Calculated properties

formula  space group  case  method  work function [eV]
L21 Co2ZrAl(221) surface  -  -  r²SCAN  3.58
ZnSc3N2  P63/mmc  (10-10) surface  r²SCAN  2.96
Zr5TiN6(10-1) surface  C2/m  -  r²SCAN  2.21
Sc2C(01-13) surface  P-3m1  -  r²SCAN  3.13
Fe6GeB2(22-1) surface  C2/m  -  r²SCAN  4.82
BaCo5P3(001) surface  Cmcm  -  r²SCAN  2.13
L10 MnGa(110) surface  P4/mmm  -  r²SCAN  4.44
Hf2Fe3Si(10-10) surface  P63/mmc  -  r2SCAN+rVV10  4.15